Simulation summary

[r2SCAN0] rhombohedral SnGeSi₁₂ in R3m, #160, neutral Si-on-Sn antisite defect (SiSn), 56-atom supercell: calculated max. energy gap near E_F = 1.416 eV, calculated energy of the lowest unoccupied state relative to the highest occupied state = 1.416 eV